Relaxed structures from a DFT study of S on As's site at the As core of the 90° Shockley partial in AlAs (F-43m)

They can include metastable forms and reference structures, such as a clean host or a free molecule. Learned potentials proposed many of the starting structures, and made any amorphous part.

The defect in the dipole's cell (Al288As287S, charge -3), relaxed in r2SCAN:
576
Lattice="19.6482 -19.728 0.0167 22.0094 19.728 -0.0284 0 0 16.0645" pbc="T T T"
As 20.45 -16.864 0.023
Al 22.744 -16.037 0.021
As 22.641 -13.576 0.01
Al 18.032 -12.727 0.011
As 17.982 -10.263 0.008
As 11.005 -10.241 0.01
Al 20.3 -9.453 0.006
As 20.314 -6.995 0.006
Al 22.631 -6.173 0.002
Al 29.459 -6.229 0.008
Al 8.597 -6.135 0.012
Al 15.707 -6.134 0.002
As 29.433 -3.787 0.015
As 8.503 -3.678 0.02
As 15.832 -3.679 0
As 22.737 -3.727 0.001
As 36.218 -3.711 0.001
Al 3.802 -2.884 0.016
Al 18.194 -2.858 0.012
Al 31.679 -2.89 0.02
As 18.591 -0.418 0.014
As 38.251 -0.409 -0.008
Al 1.126 0.406 0.041
Al 7.93 0.395 0.045
Al 20.938 0.399 0.038
As 28.493 2.7 -0.011
As 21.247 2.86 0.012
Al 23.616 3.643 0.033
Al 30.816 3.637 -0.008
Al 16.703 3.779 -0.002
As 23.672 6.12 0.008
As 30.729 6.12 -0.01
As 16.756 6.226 -0.011
Al 26.018 6.899 0.02
Al 19.059 7.017 -0.006
Al 33.046 7.001 -0.014
As 26.018 9.385 0
As 19.056 9.474 -0.012
Al 28.333 10.245 -0.009
Al 14.443 10.264 -0.012
Al 21.366 10.275 -0.01
As 14.398 12.709 -0.005
As 21.307 12.736 -0.014
As 28.291 12.718 -0.015
Al 23.621 13.545 -0.013
Al 16.68 13.56 -0.015
As 23.5 16.006 -0.015
Al 18.848 16.855 -0.019
As 3.457 -0.432 0.089
As 31.461 -0.431 0.081
Al 13.97 0.628 0.254
Al 11.652 0.611 1.362
As 12.242 -3.572 1.861
As 10.982 2.939 1.923
As 16.999 -16.837 2.031
Al 19.306 -16.023 2.032
As 19.188 -13.563 2.022
As 26.078 -13.53 1.992
Al 14.555 -12.696 2.021
Al 21.495 -12.748 2.018
As 21.442 -10.293 2.014
As 28.336 -10.27 1.992
As 14.505 -10.226 2.013
Al 23.745 -9.469 2.012
Al 30.642 -9.474 2.001
Al 9.832 -9.402 2.023
Al 16.834 -9.419 2.018
As 16.851 -6.955 2.023
As 23.741 -7.026 2.011
As 30.611 -7.034 2.005
As 9.831 -6.908 2.018
Al 26.041 -6.212 2.005
Al 32.893 -6.19 2.008
Al 12.179 -6.056 1.952
Al 19.186 -6.147 2.018
As 26.047 -3.784 2.008
As 5.02 -3.692 2.032
As 19.311 -3.689 2.026
As 32.82 -3.74 2.008
Al 21.66 -2.858 2.017
Al 28.307 -2.944 2.008
Al 35.077 -2.865 2.009
Al 14.684 -2.806 1.988
S 28.332 -0.64 2.008
As 22.102 -0.43 2.025
As 34.881 -0.4 2.009
Al 24.576 0.262 2.015
Al 17.538 0.421 2.035
Al 39.336 0.432 2.012
Al 32.573 0.453 2.007
As 24.816 2.766 2.006
As 4.242 2.86 2.01
As 17.787 2.885 2.004
As 32.068 2.885 2.003
Al 27.231 3.475 2.005
Al 6.502 3.75 1.968
Al 20.106 3.701 2.01
Al 34.375 3.736 2.002
Al 13.247 3.808 1.968
As 27.22 6.005 2
As 13.304 6.244 1.995
As 20.19 6.169 2.001
As 34.25 6.202 1.995
Al 29.531 6.928 1.999
Al 8.725 7.019 1.957
Al 15.608 7.019 1.998
Al 22.514 6.971 2.002
As 22.524 9.44 1.998
As 29.526 9.424 1.995
As 15.599 9.466 1.995
Al 24.85 10.247 1.998
Al 17.896 10.286 1.996
As 17.837 12.741 1.994
As 24.804 12.72 1.998
Al 20.136 13.557 1.994
Al 27.122 13.568 1.998
As 20.01 16.015 1.992
Al 22.305 16.838 1.992
As 22.006 19.297 2.006
Al 7.343 -2.804 2.064
As 15.262 -0.413 2.063
Al 4.651 0.411 2.074
As 7.029 -0.353 2.189
As 11.791 -0.387 3.677
Al 11.187 -2.759 3.93
As 31.461 -0.431 3.934
As 20.458 -16.861 4.042
Al 22.756 -16.035 4.038
As 22.643 -13.577 4.027
As 15.718 -13.541 4.032
Al 18.033 -12.73 4.032
Al 24.94 -12.746 4.017
As 17.985 -10.269 4.024
As 24.888 -10.296 4.017
As 11.008 -10.245 4.029
Al 20.301 -9.456 4.023
Al 27.19 -9.48 4.006
Al 13.328 -9.38 4.015
As 20.319 -6.999 4.022
As 27.167 -7.042 4.012
As 13.329 -6.894 3.994
Al 22.633 -6.171 4.02
Al 29.459 -6.232 4.005
Al 15.686 -6.109 4.028
Al 8.671 -6.02 4.031
As 29.432 -3.789 4.002
As 22.744 -3.726 4.026
As 36.221 -3.708 4.018
As 15.779 -3.644 4.038
As 8.701 -3.502 4.041
Al 3.777 -2.891 4.031
Al 31.678 -2.891 3.997
Al 18.163 -2.842 4.023
Al 25.049 -2.833 4.032
As 3.443 -0.436 4.032
As 38.253 -0.407 4.033
Al 29.073 0.262 4.033
Al 1.118 0.407 4.033
Al 14.087 0.401 4.037
Al 20.925 0.401 4.011
Al 35.928 0.443 4.04
As 28.493 2.699 4.02
As 14.338 2.875 3.962
As 21.255 2.861 4.003
As 35.536 2.898 4.027
As 7.579 3.006 4.001
Al 23.622 3.648 3.979
Al 30.817 3.637 4.014
Al 16.639 3.704 4
Al 37.848 3.722 4.02
Al 9.879 3.785 3.953
As 23.682 6.128 3.994
As 30.731 6.119 4.007
As 9.869 6.23 3.956
As 16.726 6.169 4.004
Al 26.029 6.914 3.98
Al 12.163 7.032 3.996
Al 19.035 6.987 4.005
Al 33.048 6.999 4.006
As 26.04 9.408 3.993
As 12.145 9.468 3.993
As 19.041 9.45 4.004
Al 14.446 10.273 3.997
Al 21.353 10.262 4.003
Al 28.36 10.285 3.998
As 14.4 12.717 3.99
As 21.296 12.725 4.004
As 28.353 12.78 3.999
Al 23.609 13.537 4.002
Al 16.682 13.565 4.002
As 23.481 15.998 4.003
Al 18.852 16.857 4.005
As 25.676 -0.493 4.084
As 18.566 -0.402 4.077
Al 8.052 0.605 4.282
Al 10.372 0.603 5.391
Al 24.354 0.342 5.914
Al 32.504 0.419 5.931
As 10.997 2.936 5.938
As 19.184 -13.568 6.044
As 26.073 -13.538 6.038
Al 21.492 -12.752 6.038
Al 14.534 -12.716 6.037
As 21.439 -10.294 6.032
As 28.334 -10.286 6.01
As 14.493 -10.244 6.02
Al 23.743 -9.47 6.023
Al 30.637 -9.483 6.012
Al 9.827 -9.412 6.036
Al 16.824 -9.436 6.03
As 16.846 -6.975 6.024
As 23.743 -7.023 6.029
As 30.604 -7.049 6.008
As 9.828 -6.916 6.037
Al 19.179 -6.161 6.026
Al 26.051 -6.224 6.03
Al 32.892 -6.221 6.009
Al 12.174 -6.06 6.023
As 26.091 -3.786 6.034
As 32.819 -3.782 5.98
As 4.996 -3.723 6.027
As 19.294 -3.705 6.024
As 12.231 -3.571 6.025
Al 21.632 -2.874 6.017
Al 35.063 -2.88 6.025
Al 7.307 -2.823 6.032
As 21.999 -0.435 6.021
As 34.818 -0.419 6.038
As 24.742 2.812 5.995
As 4.231 2.86 6.035
As 17.763 2.878 6.013
As 32.009 2.851 6.046
Al 27.135 3.56 5.969
Al 6.501 3.742 6.034
Al 13.283 3.739 5.978
Al 20.095 3.686 6
Al 34.332 3.705 6.044
As 27.184 6.061 5.984
As 13.3 6.193 5.99
As 20.186 6.156 6.009
As 34.225 6.175 6.021
Al 29.512 6.93 6.002
Al 8.724 7.002 5.975
Al 15.597 7.009 6.009
Al 22.513 6.958 5.998
As 22.521 9.427 6.006
As 29.519 9.425 6.008
As 15.591 9.463 6.008
Al 24.846 10.233 5.998
Al 17.892 10.281 6.011
As 17.833 12.738 6.012
As 24.794 12.703 6.003
Al 27.11 13.547 6.002
Al 20.133 13.556 6.014
As 20.01 16.016 6.017
Al 22.307 16.839 6.018
As 22.033 19.303 6.034
As 16.996 -16.847 6.063
Al 19.303 -16.03 6.054
Al 28.399 -3.057 6.085
Al 14.643 -2.785 6.064
As 6.752 -0.421 6.109
Al 4.479 0.397 6.076
Al 17.373 0.429 6.068
Al 39.336 0.421 6.059
As 14.983 -0.339 6.185
As 28.94 -0.664 6.363
As 31.169 -0.628 7.676
As 10.224 -0.407 7.689
Al 10.822 -2.789 7.94
As 22.637 -13.583 8.046
Al 24.922 -12.729 8.034
As 10.983 -10.281 8.048
As 17.971 -10.276 8.043
As 24.871 -10.29 8.034
Al 20.291 -9.459 8.04
Al 27.179 -9.509 8.023
Al 13.315 -9.434 8.032
As 27.154 -7.08 8.033
As 13.347 -6.958 8.009
As 20.306 -6.999 8.041
Al 29.464 -6.349 8.049
Al 22.624 -6.176 8.037
Al 8.597 -6.135 8.046
Al 15.694 -6.147 8.034
As 15.819 -3.689 8.031
As 22.718 -3.719 8.04
As 36.199 -3.716 8.041
Al 31.668 -3.03 7.984
Al 18.178 -2.865 8.035
Al 25.039 -2.899 8.036
As 18.559 -0.422 8.026
As 25.3 -0.443 8.02
As 38.18 -0.419 8.048
Al 20.887 0.416 8.01
As 28.23 2.797 8.03
As 35.501 2.839 8.046
As 7.645 2.869 8.014
As 21.224 2.868 8.019
As 14.422 3.026 8.014
Al 30.653 3.563 8.025
Al 23.579 3.665 7.997
Al 37.811 3.699 8.042
Al 9.898 3.765 7.952
Al 16.709 3.777 8.025
As 23.661 6.134 8.013
As 30.664 6.067 8.016
As 9.866 6.208 7.978
As 16.759 6.225 8.022
Al 26.003 6.92 7.996
Al 32.996 6.948 8.026
Al 12.168 6.999 7.997
Al 19.064 7.013 8.02
As 12.147 9.437 7.995
As 26.012 9.399 8.009
As 19.057 9.469 8.02
Al 28.332 10.245 8.017
Al 14.438 10.272 8.016
Al 21.37 10.267 8.018
As 14.383 12.722 8.016
As 21.308 12.728 8.019
As 28.291 12.718 8.016
Al 23.622 13.536 8.018
Al 16.67 13.562 8.018
As 23.502 15.998 8.021
Al 18.829 16.854 8.021
As 20.455 -16.87 8.062
Al 22.746 -16.042 8.057
As 15.693 -13.56 8.05
Al 18.013 -12.74 8.05
As 29.449 -3.947 8.071
As 8.504 -3.678 8.052
Al 3.802 -2.888 8.05
As 3.46 -0.437 8.126
Al 1.13 0.4 8.087
Al 7.933 0.393 8.077
Al 27.599 0.391 8.078
Al 35.795 0.361 8.143
Al 13.976 0.629 8.281
Al 11.656 0.611 9.395
As 12.239 -3.578 9.893
As 26.076 -13.543 10.025
As 14.466 -10.288 10.046
As 21.438 -10.294 10.046
As 28.336 -10.297 10.025
Al 23.743 -9.469 10.044
Al 30.654 -9.537 10.034
As 30.63 -7.118 10.038
As 23.745 -7.019 10.043
Al 19.164 -6.166 10.05
Al 26.054 -6.22 10.037
Al 32.878 -6.193 10.04
Al 12.174 -6.064 9.985
As 26.106 -3.77 10.04
As 32.809 -3.738 10.04
Al 28.402 -2.977 10.04
Al 21.617 -2.873 10.049
Al 14.679 -2.81 10.021
Al 35.061 -2.808 10.041
As 28.616 -0.516 10.04
As 34.491 -0.439 10.041
Al 30.962 0.299 10.038
Al 24.257 0.41 10.047
Al 39.31 0.407 10.044
As 31.782 2.682 10.035
As 4.245 2.852 10.042
As 10.987 2.94 9.956
As 17.79 2.883 10.036
As 24.694 2.854 10.038
Al 34.214 3.543 10.034
Al 6.505 3.74 10.001
Al 20.107 3.701 10.042
Al 27.065 3.658 10.037
Al 13.253 3.809 10.001
As 27.153 6.127 10.032
As 34.152 6.059 10.028
As 13.304 6.246 10.027
As 20.194 6.166 10.034
Al 29.503 6.926 10.032
Al 8.724 6.998 9.989
Al 15.608 7.023 10.03
Al 22.52 6.965 10.034
As 22.527 9.434 10.031
As 29.517 9.421 10.027
As 15.593 9.473 10.027
Al 24.853 10.237 10.031
Al 17.895 10.283 10.028
As 17.829 12.737 10.026
As 24.806 12.711 10.03
Al 20.13 13.55 10.026
Al 27.123 13.564 10.03
As 20.002 16.006 10.024
Al 22.298 16.829 10.025
As 21.992 19.287 10.038
As 17 -16.856 10.063
Al 19.302 -16.029 10.064
As 19.182 -13.569 10.054
Al 14.476 -12.776 10.054
Al 21.489 -12.751 10.051
Al 16.8 -9.455 10.051
Al 9.823 -9.413 10.056
As 16.828 -6.984 10.055
As 9.827 -6.916 10.051
As 5.022 -3.696 10.064
As 19.279 -3.703 10.058
Al 7.345 -2.806 10.096
As 15.261 -0.416 10.095
As 21.922 -0.42 10.058
Al 4.657 0.406 10.106
Al 17.537 0.42 10.067
As 7.035 -0.355 10.222
As 11.797 -0.387 11.711
Al 35.796 0.36 11.939
Al 24.935 -12.759 12.047
As 24.877 -10.311 12.046
Al 27.179 -9.513 12.034
Al 13.308 -9.407 12.044
As 27.154 -7.083 12.039
As 13.318 -6.914 12.025
Al 29.464 -6.353 12.029
Al 22.626 -6.173 12.05
As 29.448 -3.949 12.01
As 36.202 -3.712 12.042
Al 25.044 -2.899 12.047
Al 11.188 -2.758 11.963
As 38.182 -0.417 12.042
Al 27.602 0.391 12.003
As 28.231 2.797 12.044
As 35.499 2.838 12.024
As 14.342 2.876 11.997
As 7.582 3.003 12.034
Al 30.655 3.562 12.046
Al 16.645 3.702 12.038
Al 37.81 3.695 12.024
Al 9.881 3.78 11.987
As 30.666 6.065 12.045
As 9.871 6.224 11.992
As 16.729 6.168 12.036
Al 32.999 6.946 12.031
Al 12.167 7.023 12.037
Al 19.04 6.982 12.043
As 19.043 9.446 12.037
As 26.034 9.422 12.048
As 12.147 9.456 12.045
Al 14.44 10.281 12.034
Al 21.357 10.254 12.04
Al 28.359 10.285 12.037
As 14.385 12.729 12.033
As 21.297 12.717 12.035
As 28.353 12.78 12.033
Al 23.61 13.528 12.035
Al 16.672 13.566 12.033
As 23.483 15.99 12.032
Al 18.832 16.856 12.029
As 20.462 -16.867 12.067
Al 22.757 -16.04 12.067
As 15.694 -13.566 12.054
As 22.639 -13.584 12.056
Al 18.013 -12.744 12.057
As 10.987 -10.284 12.056
As 17.973 -10.281 12.054
Al 20.292 -9.462 12.053
As 20.311 -7.003 12.052
Al 15.674 -6.122 12.06
Al 8.671 -6.02 12.063
As 15.767 -3.654 12.072
As 22.725 -3.719 12.052
As 8.702 -3.503 12.073
Al 31.667 -3.033 12.096
Al 3.777 -2.895 12.061
Al 18.148 -2.849 12.064
As 3.446 -0.44 12.061
As 18.534 -0.405 12.128
As 25.304 -0.444 12.07
Al 1.122 0.402 12.052
Al 14.094 0.401 12.074
Al 20.874 0.419 12.104
As 21.233 2.87 12.061
Al 23.586 3.67 12.08
As 23.672 6.142 12.053
Al 26.014 6.936 12.068
Al 8.055 0.603 12.314
As 31.172 -0.629 12.401
Al 10.374 0.602 13.424
As 28.944 -0.664 13.716
As 28.334 -10.286 14.045
As 14.494 -10.244 14.048
Al 26.051 -6.223 14.044
As 26.091 -3.785 14.05
Al 28.4 -3.056 13.996
As 34.818 -0.419 14.044
Al 39.336 0.421 14.034
As 10.998 2.935 13.974
As 32.01 2.85 14.026
Al 13.284 3.738 14.015
Al 34.332 3.704 14.026
As 13.3 6.192 14.033
As 34.225 6.174 14.038
Al 8.724 7.002 14.009
Al 15.597 7.009 14.04
As 29.519 9.425 14.044
As 15.591 9.463 14.039
Al 17.892 10.281 14.043
As 17.832 12.738 14.04
As 24.794 12.703 14.044
Al 27.11 13.547 14.036
Al 20.133 13.556 14.041
As 20.01 16.015 14.036
Al 22.307 16.839 14.041
As 22.034 19.303 14.047
As 16.995 -16.847 14.063
Al 19.303 -16.03 14.07
As 19.184 -13.568 14.066
As 26.073 -13.538 14.07
Al 21.492 -12.752 14.064
Al 14.534 -12.716 14.059
As 21.439 -10.294 14.061
Al 23.743 -9.47 14.051
Al 30.637 -9.483 14.065
Al 9.828 -9.412 14.062
Al 16.824 -9.436 14.06
As 16.847 -6.975 14.054
As 23.744 -7.023 14.054
As 30.604 -7.049 14.072
As 9.828 -6.917 14.066
Al 19.179 -6.16 14.061
Al 32.892 -6.221 14.074
Al 12.174 -6.06 14.052
As 32.819 -3.782 14.102
As 4.996 -3.722 14.059
As 19.294 -3.705 14.057
As 12.23 -3.571 14.057
Al 21.632 -2.874 14.07
Al 35.063 -2.88 14.056
Al 7.307 -2.823 14.064
Al 14.643 -2.785 14.101
As 6.752 -0.421 14.141
As 21.999 -0.434 14.083
Al 4.479 0.397 14.105
Al 17.374 0.429 14.13
Al 32.505 0.419 14.147
As 24.742 2.812 14.083
As 4.231 2.86 14.066
As 17.764 2.878 14.057
Al 27.136 3.56 14.103
Al 6.501 3.742 14.066
Al 20.096 3.687 14.07
As 27.184 6.062 14.08
As 20.186 6.156 14.055
Al 29.513 6.93 14.056
Al 22.513 6.958 14.064
As 22.521 9.427 14.051
Al 24.846 10.233 14.055
As 14.983 -0.339 14.227
Al 24.353 0.343 14.173
As 10.22 -0.407 15.722
As 13.358 -6.937 16.039
Al 10.821 -2.789 15.973
As 25.67 -0.493 16.006
Al 29.073 0.262 16.047
Al 35.928 0.444 16.042
As 7.643 2.872 16.048
As 35.538 2.899 16.043
As 14.42 3.025 16.049
Al 37.849 3.726 16.047
Al 9.896 3.769 15.986
As 9.864 6.213 16.014
Al 12.165 7.007 16.038
As 12.145 9.449 16.047
As 15.716 -13.535 16.072
Al 24.927 -12.717 16.064
As 24.882 -10.275 16.063
Al 27.189 -9.476 16.051
Al 13.336 -9.408 16.06
As 27.167 -7.039 16.06
Al 25.044 -2.834 16.051
